[r2SCAN+rVV10] Na₃ScBr₆ [No. 163]: magnetization M = 0.00 μB per atom
[r2SCAN meta-GGA] permingeatite (Cu₃SbSe₄): shear modulus = 24 GPa, E-modulus = 63 GPa; vs measured: shear modulus 19 GPa (298 K), Young's modulus 53 GPa (298 K)
[r2SCAN+rVV10] cubic SrTiO₃ [No. 221]: energy of the next band above the CBM at the same k-point, relative to the CBM = 0.00 eV, smallest separation ΔE_min to the next band for near-edge hole states = 0.00 eV, m_h* along the lightest direction = 1.81 m_e, largest principal effective mass of holes = 1.82 m_e, depth of the highest opposite-spin valence state below the valence band maximum = 0.00 eV, energy separation between the highest and second-highest valence bands at the VBM k-point = 0.00 eV
[r2SCAN meta-GGA] Fe₃Rh [No. 123]: shear modulus = 93 GPa, E-modulus = 243 GPa
[HSE06 hybrid DFT] CaZr(BO₃)₂ [No. 148]: computed band gap = 6.29 eV
[r2SCAN+rVV10] Ra₄TiAs₄ [No. 218]: cell volume per atom = 36.3 Å3/atom
[HSE06, as a correction to r2SCAN] (110) MgGa₂SiN₄ surface [No. 31] (remark: about 0.7 eV more on a face of like energy): HSE06 ionization potential of the most stable surface = 5.99 eV, electron affinity (EA) from the HSE06 hybrid functional = 1.55 eV
[r2SCAN meta-GGA] CsDy(C2O4)(SO4)·H2O [P21/c]: ρ_calc = 3.86 g/cm³, E_compound − E_competing phases = 14 meV/atom